Formula & Space group & Theory & Energy of formation [eV per atom] \\
\hline
rhombohedral MgVI$_{4}$ & R-3m & HSE06+D3(BJ) & -1.45 \\
orthorhombic ordered Sn$_{0.25}$Si$_{0.25}$Ge$_{0.5}$ & Pmm2 & LDA & 0.08 \\